{"formula": "ordered Cd0.5Zn0.5Te", "sg": "Cm", "case": "Li_Cd, site 2a at 0.24 0 0.74", "xc": "HSE06 hybrid DFT", "transition level above valence band (0/-1) [eV]": 0.04, "transition level below conduction band (0/-1) [eV]": 1.79}
{"formula": "K2Y4Cu4Se9(20-1) slab", "sg": "C2/m", "case": "K-terminated, with a half layer of Se, Se, Cu and YCu beneath, from the bulk band edges", "xc": "HSE06 hybrid DFT", "ionization energy [eV]": 3.6}
{"formula": "AlScN (Al content 86.7%)", "sg": "P6_3mc", "case": "randomly substituted solid solution", "xc": "r2SCAN meta-GGA", "volume [Å³/atom]": 11}
{"formula": "Zn3(HPO4)(SeO3)2·H2O", "sg": "P-1", "case": "(21-1) surface, ending in O over HO8Se, from the bulk band edges", "xc": "HSE06 hybrid DFT", "ionization energy [eV]": 8.4}
{"formula": "CoSn(BO3)2(0001) slab", "sg": "R-3", "case": "terminated by a half layer of Co, with BO3 beneath, from the bulk band edges", "xc": "r²SCAN+U", "ionization energy [eV]": 5.8}
{"formula": "orpiment (As2S3)", "sg": "P2_1/c", "case": "S_As, site 4e at 0.1 0.31 0.23, in the growth that favours it most", "xc": "r²SCAN+rVV10 with HSE06 band edges", "remark": "further charges may be stable", "formation energy with Fermi level at valence band top (charge +1) [eV]": -0.06, "formation energy with Fermi level at valence band top (charge 0) [eV]": 1.26, "formation energy with Fermi level at valence band top (charge -1) [eV]": 2.55}
{"formula": "LaPd2As2", "sg": "I4/mmm", "case": "(101) surface, ending in La over Pd and, on the other side, ending in Pd over As", "xc": "r2SCAN meta-GGA", "mean surface energy [J/m²]": 1.00, "mean tensile surface stress averaged over directions [N/m]": 1.3}
{"formula": "InGa2Sb3(010) slab", "sg": "Cc", "case": "InGaSb-terminated, with Sb beneath, from the bulk band edges", "xc": "r²SCAN+rVV10", "ionization energy [eV]": 4.6}
{"formula": "Mg6SeS5(131) slab", "sg": "C2/m", "case": "Mg6SeS5-terminated, with Mg6SeS5 beneath, from the bulk band edges", "xc": "HSE06 hybrid DFT", "electron affinity [eV]": 2.2}
{"formula": "wurtzite AlN", "case": "Be_Al-Li_Al associate", "xc": "r2SCAN meta-GGA", "lowest energy found relative to the nearest pair (charge -3, 4.37 Å apart) [eV]": -0.40}
{"formula": "CaLaIr2Ga", "sg": "Imm2", "case": "(101) surface, ending in half a plane of Ga over La", "xc": "r2SCAN meta-GGA", "work function [eV]": 2.7}
{"formula": "Ag2Al2Te3Se", "sg": "C2", "case": "V_Se", "xc": "DD-RSH-CAM", "transition level above valence band (+2/0) [eV]": 0.54, "transition level below conduction band (+2/0) [eV]": 1.93, "transition level above valence band (0/-1) [eV]": 1.64, "transition level below conduction band (0/-1) [eV]": 0.84, "transition level above valence band (-1/-2) [eV]": 2.08, "transition level below conduction band (-1/-2) [eV]": 0.40}
{"formula": "CrTeSe", "sg": "P2_1/m", "xc": "r²SCAN+rVV10", "exfoliation energy [meV/Å²]": 24.8, "exfoliation energy [meV/atom]": 98, "exfoliation energy without relaxing the layer [meV/Å²]": 33.5, "layer states at Fermi level [per eV per atom]": 0.39, "layer work function [eV]": 5.56}
{"formula": "CuCd2(PO4)2", "sg": "P-1", "case": "(100) surface, ending in half a plane of Cu over O", "xc": "r2SCAN meta-GGA", "empty surface states below conduction bottom [eV]": 0.58, "tensile surface stress averaged over directions [N/m]": 0.7}
{"formula": "Ca4PdO6(01-12) slab", "sg": "R-3c", "case": "terminated by a half layer of Ca, with O beneath", "xc": "r2SCAN meta-GGA", "empty surface states below conduction bottom [eV]": 0.31, "tensile surface stress averaged over directions [N/m]": 1.6}
{"formula": "ordered NiGe0.25Si0.75(100) slab", "sg": "Pm", "case": "terminated by a half layer of Ge, with Si beneath and, on the other side, terminated by a half layer of Ge, with Ni beneath", "xc": "r2SCAN meta-GGA", "mean surface energy [J/m²]": 2.07, "mean tensile surface stress averaged over directions [N/m]": 3.0}
{"formula": "brannerite-type CdV2O6", "sg": "C2/m", "case": "self-trapped hole", "xc": "r2SCAN meta-GGA", "trapping energy [eV]": 0.14, "level above valence band [eV]": 0.66, "distortion energy [eV]": 0.52}
{"formula": "ordered Sr0.25Ca0.75Te", "sg": "Cmmm", "case": "Li_Sr, in the growth that favours it most", "xc": "r²SCAN+rVV10 with HSE06 band edges", "remark": "further charges may be stable", "formation energy with Fermi level in mid gap [eV]": 0.05}
{"formula": "BaLu2O4", "sg": "Pnma", "case": "neutral V_Lu, site 4c at 0.07 0.25 0.39, Lu-rich", "xc": "r2SCAN meta-GGA", "unrelaxed formation energy [eV]": 14.74}
{"formula": "Li8Ta2O9", "sg": "P-1", "case": "O_i", "xc": "r²SCAN with HSE06 band edges", "transition level above valence band (+2/+1) [eV]": 0.75, "transition level below conduction band (+2/+1) [eV]": 4.82, "transition level above valence band (+1/0) [eV]": 1.45, "transition level below conduction band (+1/0) [eV]": 4.12, "transition level above valence band (0/-1) [eV]": 1.57, "transition level below conduction band (0/-1) [eV]": 3.99}
{"formula": "η-Nb3Fe3N(100) slab", "case": "terminated by 4 Nb, with Nb beneath", "xc": "r2SCAN meta-GGA", "work function [eV]": 3.8}
{"formula": "cubic Y2O3", "sg": "Ia-3", "case": "Ca_Y-V_Y associate", "xc": "PBE0", "remark": "the host may rearrange around Ca_Y–v_Y(-1)", "transition level above valence band (-1/-3) [eV]": 2.59}
{"formula": "CaMgSe2", "sg": "R-3m", "case": "Mg_Ca, in the growth that favours it most", "xc": "r²SCAN with HSE06 band edges", "formation energy with Fermi level at valence band top (charge +2) [eV]": 0.59, "formation energy with Fermi level at valence band top (charge 0) [eV]": 0.08}
{"formula": "AgRhF6", "sg": "P-1", "xc": "r2SCAN meta-GGA", "net magnetic moment [μB/atom]": 0.2}
{"formula": "PrAuIn(11-21) slab", "sg": "P-62m", "case": "terminated by a half layer of AuIn, with 2 Au beneath", "xc": "r2SCAN meta-GGA", "work function [eV]": 3.7}
{"formula": "Ag3Sn2Si3P6", "sg": "I-43m", "case": "S on P's site, in the growth that favours it most", "xc": "r²SCAN with HSE06 band edges", "formation energy with Fermi level at valence band top (charge +1) [eV]": 1.08, "formation energy with Fermi level at valence band top (charge 0) [eV]": 1.39, "formation energy with Fermi level at valence band top (charge -1) [eV]": 1.88}
{"formula": "ordered Mg0.125Cd0.875O", "sg": "P3m1", "case": "In_Cd, site 1b at 1/3 2/3 0.49", "xc": "DD-RSH-CAM", "transition level above valence band (+1/0) [eV]": 2.19, "transition level below conduction band (+1/0) [eV]": 0.02}
{"formula": "Th3Si2(100) slab", "sg": "P4/mbm", "case": "Th-terminated, with Si beneath", "xc": "r2SCAN meta-GGA", "outer atoms move out from slab middle (Th) [Å]": -0.18}
{"formula": "Ca4Se3", "sg": "R-3m", "xc": "r²SCAN+rVV10", "layer strain when freed [%]": -0.7, "layer spacing in the crystal [Å]": 13.53, "shortest contact between layers [Å]": 3.99}
{"formula": "skutterudite IrP3(310) slab", "sg": "Im-3", "case": "P-terminated, with 2 P, 2 P (out of 3 P) and 2 Ir beneath, from the bulk band edges", "xc": "HSE06 hybrid DFT", "ionization energy [eV]": 4.7}
{"formula": "cubic antiperovskite Ca3SiO(100) slab", "case": "terminated by a half layer of Ca2O, with CaSi beneath", "xc": "r2SCAN meta-GGA", "remark": "The ionisation energy lies outside the usual range, so it may be wrong", "work function [eV]": 1.7}
{"formula": "monoclinic PrSc3(BO3)4(001) slab", "case": "terminated by 2 O, with Sc beneath, from the bulk band edges", "xc": "r2SCAN meta-GGA", "remark": "4f levels left out", "ionization energy [eV]": 7.2}